Computed values

| Formula | System | Method | Remark | Result |
|---|---|---|---|---|
| SiF3(OH)(H2O) + HF = SiF4(H2O)2 (aqueous) | - | PBE0-D3(BJ)/SMD//B3LYP-D4 with no outer waters | not checked against measurements, and ωB97M-V/SMD's mean absolute error on binding constants is 8.1 log units | logarithm of the equilibrium constant (log_10 K) at 25 °C 4.0 |
| the aqueous equilibrium [Zr(OH)2(H2O)6]²⁺ + H3PO4 ⇌ [Zr(H2PO4)(OH)(H2O)6]²⁺ + H2O | ligand, in any protonation state: phosphate | LC-ωPBE-D3(BJ)/SMD//B3LYP-D4 with no outer waters | not checked against measurements, and ωB97M-V/SMD's mean absolute error on binding constants is 8.1 log units | logarithm of the equilibrium constant (log_10 K) at 25 °C 7.2 |
| the aqueous equilibrium [MoO2(OH)2(H2O)] + C2H4O3 ⇌ [MoO2(C2H3O3)(OH)(H2O)] + H2O | ligand, in any protonation state: glycolate | r²SCAN-D4/SMD//B3LYP-D4 with no outer waters | not checked against measurements, and ωB97M-V/SMD's mean absolute error on binding constants is 8.1 log units | logarithm of the equilibrium constant (log_10 K) at 25 °C 1.6 |
| complexation of aqueous [MoO2(C2H3O2)(OH)(H2O)2] by C2H4O2 to form [MoO2(C2H3O2)(C2H4O2)(OH)(H2O)] with loss of H2O | ligand, in any protonation state: acetate | PBE0-D3(BJ)/SMD//B3LYP-D4 with 12 explicit outer waters | not checked against measurements, and ωB97M-V/SMD's mean absolute error on binding constants is 1.8 log units | logarithm of the equilibrium constant (log_10 K) at 25 °C -3.8 |
| the aqueous equilibrium [Sn(OH)6]²⁻ + C2H4O2 ⇌ [Sn(C2H3O2)(OH)5]²⁻ + H2O | ligand, in any protonation state: acetate | PBE0-D3(BJ)/SMD//B3LYP-D4 with no outer waters | not checked against measurements, and ωB97M-V/SMD's mean absolute error on binding constants is 8.1 log units | logarithm of the equilibrium constant (log_10 K) at 25 °C 5.8 |
| the aqueous equilibrium [Ti(OH)4(H2O)2] + C5H8O2 ⇌ [Ti(C5H7O2)(OH)3(H2O)] + 2 H2O | ligand, in any protonation state: acetylacetonate | r²SCAN-D4/SMD//B3LYP-D4 with no outer waters | not checked against measurements, and ωB97M-V/SMD's mean absolute error on binding constants is 8.1 log units | logarithm of the equilibrium constant (log_10 K) at 25 °C 10.9 |
| [ZrF(OH)(H2O)6]^2+ + HF <=> [ZrF2(H2O)6]^2+ + H2O (aqueous) | - | ωB97M-V/C-PCM//B3LYP-D4 with no outer waters | not checked against measurements, and ωB97M-V/SMD's mean absolute error on binding constants is 8.1 log units | logarithm of the equilibrium constant (log_10 K) at 25 °C 8.6 |
| aqueous-phase conversion of [Sb(OH)4]⁻ to [Sb(H2SiO4)(OH)2(H2O)]⁻ by H4SiO4 with release of H2O | ligand, in any protonation state: silicate | PBE0-D3(BJ)/SMD//B3LYP-D4 with 12 explicit outer waters | not checked against measurements, and ωB97M-V/SMD's mean absolute error on binding constants is 1.8 log units | logarithm of the equilibrium constant (log_10 K) at 25 °C 4.3 |
| ligand substitution in aqueous medium ([WO(O2)(OH)2(H2O)2] + H2O2 ⇄ [WO(O2)2(H2O)2] + 2 H2O) | ligand, in any protonation state: peroxide | PBE0-D3(BJ)/SMD//B3LYP-D4 with no outer waters | not checked against measurements, and ωB97M-V/SMD's mean absolute error on binding constants is 8.1 log units | logarithm of the equilibrium constant (log_10 K) at 25 °C 3.0 |
| the aqueous equilibrium [WO2F(OH)(H2O)2] + HF ⇌ [WO2F2(H2O)2] + H2O | - | r²SCAN-D4/SMD//B3LYP-D4 with 12 explicit outer waters | not checked against measurements, and ωB97M-V/SMD's mean absolute error on binding constants is 1.8 log units | logarithm of the equilibrium constant (log_10 K) at 25 °C 3.3 |
| aqueous-phase conversion of [AsO2(HO2)(OH)]⁻ to [AsO2(HO2)2]⁻ by H2O2 with release of H2O | ligand, in any protonation state: peroxide | r²SCAN-D4/SMD//B3LYP-D4 with no outer waters | not checked against measurements, and ωB97M-V/SMD's mean absolute error on binding constants is 8.1 log units | logarithm of the equilibrium constant (log_10 K) at 25 °C -2.4 |
| the aqueous equilibrium [Sb(OH)3] + C4H6O6 ⇌ [Sb(C4H4O6)(OH)(H2O)] + H2O | ligand, in any protonation state: L-tartrate | ωB97M-V/C-PCM//B3LYP-D4 with no outer waters | not checked against measurements, and ωB97M-V/SMD's mean absolute error on binding constants is 8.1 log units | logarithm of the equilibrium constant (log_10 K) at 25 °C 2.6 |
| complexation of aqueous [Si(OH)4] by C2H5NO2 to form [Si(C2H4NO2)(OH)3] with loss of H2O | ligand, in any protonation state: glycinate | ωB97M-V/SMD//B3LYP-D4 with no outer waters | not checked against measurements, and ωB97M-V/SMD's mean absolute error on binding constants is 8.1 log units | logarithm of the equilibrium constant (log_10 K) at 25 °C -4.8; standard reaction Gibbs energy at 25 °C 27.5 kJ mol⁻¹ |
| aqueous-phase conversion of [SbF2(OH)4]⁻ to [SbF3(OH)3]⁻ by HF with release of H2O | - | ωB97M-V/SMD//B3LYP-D4 with 12 explicit outer waters | not checked against measurements, and ωB97M-V/SMD's mean absolute error on binding constants is 1.8 log units | logarithm of the equilibrium constant (log_10 K) at 25 °C 3.5; standard reaction Gibbs energy at 25 °C -19.9 kJ mol⁻¹ |
| the aqueous equilibrium [NbOF3(OH)(H2O)]⁻ + HF ⇌ [NbOF4(H2O)]⁻ + H2O | - | ωB97M-V/SMD//B3LYP-D4 with no outer waters | not checked against measurements, and ωB97M-V/SMD's mean absolute error on binding constants is 8.1 log units | logarithm of the equilibrium constant (log_10 K) at 25 °C 8.7; standard reaction Gibbs energy at 25 °C -49.8 kJ mol⁻¹ |
| complexation of aqueous [TaO(OH)3(H2O)2] by C7H6O2 to form [Ta(C7H5O2)(OH)4(H2O)] with loss of H2O | ligand, in any protonation state: benzoate | LC-ωPBE-D3(BJ)/SMD//B3LYP-D4 with no outer waters | not checked against measurements, and ωB97M-V/SMD's mean absolute error on binding constants is 8.1 log units | logarithm of the equilibrium constant (log_10 K) at 25 °C 5.7 |